DFT results

| formula | case | method | remark | energy difference between the polarities (polarized up minus down) [J/m²] |
|---|---|---|---|---|
| a shorted capacitor of polar (Pca21) Hf0.5Zr0.5O2 (001) between W(110) electrodes | 8 cation planes thick, ordered alloy, bcc W strained to fit the film, abrupt single-domain model, polarization counted from cubic fluorite, with Mo in place of all the outermost cations and 1 O added for each outermost cation at its top interface | r2SCAN+rVV10 | not checked against measurements; an energy is sensitive to spin | -1.12 |